Calculated properties

Within SevenNet-l3i5 (machine-learned potential), Ca2BiTaO6 (I4/m, tetragonal) (remark: without LO-TO splitting) is found to have a highest-frequency Γ mode without LO–TO splitting of 775 cm⁻¹.
Within PBE+U, LaMn6CoO12 (C2/m) is found to have a V/N of 11 A^3/atom.
cubic spinel CdCr2O4 was studied in HSEsol, where its net magnetic moment μ equals 0.9 Bohr magnetons per atom.
rock-salt CaS was studied in DFT (PBEsol), where its conduction-band effective mass equals 0.41 m₀.